Y<sub>5</sub>SbBi<sub>4</sub> in Immm, #71 by r2SCAN meta-GGA → formation energy -1.2 eV/atom
ordered InP<sub>0.4</sub>As<sub>0.6</sub> in C2, #5 by r2SCAN+D3(BJ)-ATM (remark: doubtful: it includes the strain energy of another functional's geometry) → formation energy -0.4 eV/atom
wurtsalt ZrZnN<sub>2</sub>, (0001) plane strained biaxially by +3% by r2SCAN meta-GGA → lattice constant a 3.379 Å, lattice constant c 5.201 Å, density 5.960 g/cm³, mean distance to the nearest neighbour 2.059 Å, shortest distance from Zr to its first shell of neighbours 2.160 Å, longest distance from Zr to its first shell of neighbours 2.370 Å
NiHfP in P-6m2, #187 by PBEsol+DMFT → largest lasting moment of a d shell in the paramagnet 0.052 μB, largest instantaneous moment of a d shell 0.984 μB, mass enhancement of the quasiparticles 1.068
Sc4CB in P2/m, on the lattice of Sc4CN by DFT-LDA → density of states within about 0.2 eV of the Fermi level 1.064 states/eV per atom
ordered Sn<sub>0.25</sub>Si<sub>0.75</sub> in Pmn2<sub>1</sub>, #31 by HSE06 hybrid DFT → formation energy 0.1 eV/atom
gallium (Ga) in R-3m, #166, P = 1 GPa by HSE06 hybrid DFT → density of states within about 0.4 eV of the Fermi level 0.183 states/eV per atom
Mo<sub>4</sub>Ti<sub>3</sub> in R3m, #160 by r2SCAN meta-GGA → resistivity at 300 K 44 μΩ cm
diamond-cubic germanium in Fd-3m, #227 by HSE06 hybrid DFT → computed smallest direct gap 0.834 eV
potassium metagallate (KGaO<sub>2</sub>) in P6<sub>3</sub>/mmc, #194, lattice fixed to that of KScO<sub>2</sub> by DFT (PBEsol) → static dielectric constant 18
ordered ZnS<sub>0.25</sub>Se<sub>0.75</sub> in P-43m, #215 by HSE06 hybrid DFT → computed smallest direct gap 2.597 eV
FeAgSb in P4/nmm, #129 by r2SCAN+rVV10 → volume 18 Å³/atom